{"formula": "Rb3Na2AuSb2", "sg": "R-3m", "xc": "PET-MAD-S 1.6 (machine-learned potential)", "heat of formation [eV/atom]": -0.60}
{"formula": "InBi2Te4", "sg": "R-3m", "case": "sheet, 1 layer", "xc": "r2SCAN+D4", "heat of formation [eV/atom]": -0.24}
{"formula": "MgZn₂Se₂Te", "sg": "#36", "xc": "PBEsol+D3", "remark": "doubtful: it includes the strain energy of another functional's geometry", "heat of formation [eV/atom]": -0.72}
{"formula": "Mg₂BiSbN₄", "sg": "#31", "xc": "LDA", "remark": "doubtful: it includes the strain energy of another functional's geometry", "heat of formation [eV/atom]": -0.41}
{"formula": "Na₂TiTeO₆", "sg": "#148", "xc": "PBEsol", "heat of formation [eV/atom]": -1.97}
{"formula": "La2PtSi", "sg": "P21/m", "xc": "PBEsol", "heat of formation [eV/atom]": -0.90}
{"formula": "WNi₂Si₃", "sg": "#26", "xc": "PBEsol", "heat of formation [eV/atom]": -0.48}
{"formula": "Ag₃TeSe₄", "sg": "#31", "xc": "r2SCAN", "heat of formation [eV/atom]": 0.02}
{"formula": "Mg₅AgZn₂", "sg": "#140", "xc": "N12", "heat of formation [eV/atom]": -0.02}
{"formula": "Sn₃Ge₅", "sg": "#215", "xc": "revTPSS", "heat of formation [eV/atom]": 0.03}
{"formula": "MgLaGa2Al", "sg": "I-4m2", "xc": "rev-vdW-DF2", "remark": "doubtful: it includes the strain energy of another functional's geometry", "heat of formation [eV/atom]": -0.51}
{"formula": "Sr₃As₂ (strontium arsenide)", "sg": "#164", "xc": "WC", "remark": "doubtful: it includes the strain energy of another functional's geometry", "heat of formation [eV/atom]": -1.23, "measured": "Sr3As2 (phase not stated): formation enthalpy -1.278 eV/atom (298 K)"}
{"formula": "Y₈InSe₄", "sg": "#87", "xc": "PBEsol", "heat of formation [eV/atom]": -1.17}
{"formula": "AlNbO₄ (aluminum niobate)", "sg": "#13", "xc": "LDA", "remark": "doubtful: it includes the strain energy of another functional's geometry", "heat of formation [eV/atom]": -3.26}
{"formula": "Ba₂NiP", "sg": "#160", "xc": "PET-OMat-S (machine-learned potential)", "heat of formation [eV/atom]": -0.60}
{"formula": "CaAgF₃", "sg": "#161", "xc": "SevenNet-l3i5 (machine-learned potential)", "heat of formation [eV/atom]": -2.75}
{"formula": "SrEuMg₂Bi₄", "sg": "#63", "xc": "HSE06", "heat of formation [eV/atom]": -0.70}
{"formula": "NbRuAl₂", "sg": "#123", "xc": "PET-OMAD-S (machine-learned potential)", "heat of formation [eV/atom]": -0.46}
{"formula": "Sc₈Ag₄LiMg₂Cu", "sg": "#44", "xc": "PBEsol", "heat of formation [eV/atom]": -0.15}
{"formula": "Ca₃SiO", "sg": "#74", "xc": "HSE06", "remark": "doubtful: it includes the strain energy of another functional's geometry", "heat of formation [eV/atom]": -1.51}
{"formula": "V₂Pt₃Zn", "sg": "#123", "xc": "SOGGA", "remark": "doubtful: it includes the strain energy of another functional's geometry", "heat of formation [eV/atom]": -0.59}
{"formula": "Al₅GaSe₆", "sg": "#8", "xc": "rev-vdW-DF2", "heat of formation [eV/atom]": -0.71}
{"formula": "IrAu₂Zn₅", "sg": "#139", "xc": "HSE06", "remark": "doubtful: it includes the strain energy of another functional's geometry", "heat of formation [eV/atom]": -0.25}
{"formula": "cubic hafnium pyrovanadate", "sg": "#205", "xc": "r2SCAN+D3(BJ)-ATM", "heat of formation [eV/atom]": -2.90}
{"formula": "Na₄InBr₅", "sg": "#87", "xc": "r2SCAN", "heat of formation [eV/atom]": -1.65}
{"formula": "Al₄S₄TeSe", "sg": "#8", "xc": "vdW-DF-cx", "remark": "doubtful: it includes the strain energy of another functional's geometry", "heat of formation [eV/atom]": -0.97}
{"formula": "CuCd2GaS4", "sg": "I-42m", "xc": "PET-OMat-S (machine-learned potential)", "heat of formation [eV/atom]": -0.59}
{"formula": "Rb4O8ICl3", "sg": "Imm2", "xc": "PBEsol", "heat of formation [eV/atom]": -0.83}
{"formula": "Hf2Ta4NbC7", "sg": "I4mm", "xc": "vdW-DF-cx", "remark": "doubtful: it includes the strain energy of another functional's geometry", "heat of formation [eV/atom]": -0.84}
{"formula": "RuRh₅Al₆", "sg": "#71", "xc": "LDA", "remark": "doubtful: it includes the strain energy of another functional's geometry", "heat of formation [eV/atom]": -1.06}
{"formula": "TmFe₂Si₂", "sg": "#139", "xc": "MS-B86bl", "remark": "doubtful", "heat of formation [eV/atom]": -0.51}
{"formula": "Sn2SiGe", "sg": "P63mc", "xc": "AM05", "remark": "doubtful: it includes the strain energy of another functional's geometry", "heat of formation [eV/atom]": 0.08}